* InCu2(0 0 1) surface (No. 63), 4.3-Å-thick slab: PBEsol work function φ 4.49 eV
* AuPtScMg(1 1 0) surface (No. 216), 4.6-Å-thick slab: PBEsol work function φ 3.80 eV
* Cu8Au, thin (101)-oriented layer, thickness ≈ 10 Å, indexed as {311} in the underlying cubic cell: PBEsol work function φ 4.60 eV
* Ga6Ni5(0 0 1) surface (No. 71), 5.9-Å-thick slab: vdW-DF-C09 work function φ 4.63 eV
* Cu3SrSi2(10-10) surface (No. 194), 10.4-Å-thick slab: r2SCAN work function φ 3.99 eV
* Al3Ga2Zn2(1 0 0) surface (No. 12), 17.1-Å-thick slab: BLYP work function φ 3.66 eV
* AuPd2Sc3Mg3(10-10) surface (No. 189), 18.7-Å-thick slab: r2SCAN+SOC work function φ 3.42 eV
* AuPdV(1 1 0) surface (No. 107), 5.8-Å-thick slab: r2SCAN work function φ 4.67 eV
* Sr4RhPt (C2/c), (001) surface, 11.1 Å film: WC work function φ 1.53 eV
* InNb8(1 0 0) surface (No. 139), 4.9-Å-thick slab: r2SCAN work function φ 3.56 eV
* GaRh5Y6(0 0 1) surface (No. 71), 7.2-Å-thick slab: r2SCAN work function φ 3.54 eV
* BaCuSnSb (Cmcm), (100) surface, 11.8 Å film: HSE06 work function φ 3.33 eV
* Al2Y4La(10-11) surface (No. 166), 13.5-Å-thick slab: v2-sregTM work function φ 3.16 eV
* Co4Ga3Al (P4/mmm), (110) surface, 8.0 Å film: HISS work function φ 4.70 eV
* BaNiSb (P213), (001) surface, 3.4 Å film: PBEsol work function φ 3.08 eV
* NbTaSc2Ge2, thin (001)-oriented layer, ≈15-Å-thick layer: HSE06 work function φ 2.52 eV